Calculated properties

formula & system & functional & remark & result \\
\hline
methyl-functionalized amorphous SiO2 (model of SiOCH) with 2.8 Si-CH3/nm² and 1.4 OH/nm² & reaction O-H* + MoCp2H2 → O-MoH(C5H5)2* + H2 (MoCp2H2 = bis(cyclopentadienyl)dihydridomolybdenum), 1.45 nm² cell & r2SCAN+rVV10 & one patch of a glass that a learned potential made; the slab may have a lower form & Bader charge of the reacting O atom at the transition state -1.56 e; Bader charge of the reacting Mo atom at the transition state 1.47 e \\
amorphous Al2O3 surface bearing 7.2 OH groups per nm² & reaction O-[C3H9Si]* + Mo(NMe2)4 → O-Mo(NMe2)3* + [C3H9Si]NMe2 (Mo(NMe2)4 = tetrakis(dimethylamido)molybdenum) at a full inhibitor layer of (dimethylamino)trimethylsilane (bound by SiMe3(NMe2) + H* → SiC3H9* + C2H7N; 2.7 per nm²), less one molecule per cell,, 1.11 nm² cell & r2SCAN+rVV10 & an unconfirmed saddle; one patch of a glass that a learned potential made; the slab has a lower form & Bader charge of the reacting O atom at the transition state -1.63 e; Bader charge of the reacting Si atom at the transition state 2.86 e; Bader charge of the reacting Mo atom at the transition state 1.90 e; Bader charge of the reacting N atom at the transition state -1.22 e \\
amorphous HfO2 surface bearing 6.7 OH groups per nm² & reaction Hf(NMe2)4 → HfC8H24N4(H)* (in which the surface's O-H bond parts, with what it took from the surface in brackets; Hf(NMe2)4 = tetrakis(dimethylamido)hafnium) at a full inhibitor layer of trimethoxy(phenyl)silane (bound by SiPh(OMe)3 + H* → SiC8H11O2* + CH4O; 2.5 per nm²), less one molecule per cell,, 1.19 nm² cell & r2SCAN+rVV10 & one patch of a glass that a learned potential made; the reference layer relaxed to a lower form & Bader charge of the reacting O atom at the transition state -1.33 e; Bader charge of the reacting H atom at the transition state 0.55 e; Bader charge of the reacting N atom at the transition state -1.23 e \\